Computed values

formula & symmetry & case & measured & theory & remark & result \\
\hline
InSbPAs & Pmm2, no. 25 & under biaxial strain of +1.5% in the (010) plane & - & revTPSS & doubtful & avg. Fermi velocity vF 6.306 10⁵ m/s \\
Ti2SiGe & C2/m, no. 12 & under biaxial strain of -1% in the (001) plane & - & PBEsol & doubtful & avg. Fermi velocity vF 3.718 10⁵ m/s \\
hcp Co & P63/mmc & - & - & PBEsol & doubtful & avg. Fermi velocity vF 3.458 10⁵ m/s \\
Pb3Sn & P-4m2, no. 115 & - & - & PBE & doubtful & avg. Fermi velocity vF 6.689 10⁵ m/s \\
CaIn & Pm-3m, no. 221 & - & - & r²SCAN & - & avg. Fermi velocity vF 9.534 10⁵ m/s; modulus of rigidity (Hill average) 24.18 GPa; aggregate Young's modulus Y (VRH) 59.95 GPa; c11 53.58 GPa; c12 30.77 GPa; c44 39.78 GPa \\
SnCuO2 & P4mm, no. 99 & - & - & r²SCAN & - & avg. Fermi velocity vF 4.197 10⁵ m/s \\
CuZr & Pm-3m, no. 221 & under biaxial strain of -3% in the (111) plane & - & PBE & - & avg. Fermi velocity vF 3.115 10⁵ m/s; degree of spin polarisation around EF -10.16 %; largest on-site spin moment 0.168 μB; E_strained − E_unstrained 19.01 meV per atom; average in-plane normal stress (+ tensile, − compressive) -5.389 GPa \\
NiAg & P-6m2, no. 187 & - & - & LDA & - & avg. Fermi velocity vF 2.846 10⁵ m/s \\
TiCo2Hg & Fm-3m, no. 225 & same cell size and shape as TiCo2Sn & - & LDA & - & avg. Fermi velocity vF 3.053 10⁵ m/s; largest on-site spin moment 0.000 μB \\
Se (selenium) & Pbam, no. 55 & - & - & r²SCAN+rVV10 & doubtful & avg. Fermi velocity vF 11.70 10⁵ m/s \\
rock-salt niobium nitride & - & - & - & PW91 & doubtful & avg. Fermi velocity vF 7.772 10⁵ m/s \\
B2 cobalt aluminide & Pm-3m, no. 221 & - & - & revTPSS & doubtful & avg. Fermi velocity vF 3.180 10⁵ m/s \\
HfZrSi2 & Cmmm, no. 65 & - & - & PBEsol & doubtful & avg. Fermi velocity vF 4.408 10⁵ m/s \\
Pt2BeAg & Fm-3m & - & - & optB88-vdW & - & avg. Fermi velocity vF 10.27 10⁵ m/s \\
B2 TiFe & - & under biaxial strain of +2.4% in the (001) plane & - & PBEsol & - & avg. Fermi velocity vF 4.217 10⁵ m/s; E_strained − E_unstrained 20.54 meV per atom; average in-plane normal stress (+ tensile, − compressive) 10.57 GPa \\
AgSbTeSe & R3m & on the lattice of AuSbTeSe & - & PBEsol & - & avg. Fermi velocity vF 6.135 10⁵ m/s \\
HfZrN2 & P-6m2, no. 187 & under biaxial strain of +1.6% in the (0001) plane & - & PBEsol & doubtful & avg. Fermi velocity vF 4.711 10⁵ m/s \\
TaNbRu2 & P4/mmm, no. 123 & under biaxial strain of +3% in the (100) plane & - & PBEsol & doubtful & avg. Fermi velocity vF 3.707 10⁵ m/s; E_strained − E_unstrained 36.54 meV per atom \\
TbGaAs & P-6m2, no. 187 & - & - & LDA & - & avg. Fermi velocity vF 1.389 10⁵ m/s; degree of spin polarisation around EF -75.02 %; largest on-site spin moment 6.424 μB \\
TiVMnFe & P4mm, no. 99 & - & - & LDA & - & avg. Fermi velocity vF 3.404 10⁵ m/s \\
simple cubic antimony & - & - & - & SCAN & - & avg. Fermi velocity vF 16.60 10⁵ m/s \\
TiCoMoAl & F-43m, no. 216 & - & - & PBE & doubtful & avg. Fermi velocity vF 2.448 10⁵ m/s \\
rock-salt europium monoxide & - & -1% [111] uniaxial strain & unstrained EuO (rock salt, Fm-3m): ordered moment = 6.9 μB (for Eu) & LDA & - & avg. Fermi velocity vF 1.392 10⁵ m/s; largest on-site spin moment 6.663 μB \\
rock-salt europium(II) sulfide & - & +0.8% [111] uniaxial strain & - & PBEsol & - & avg. Fermi velocity vF 1.484 10⁵ m/s; largest on-site spin moment 6.750 μB \\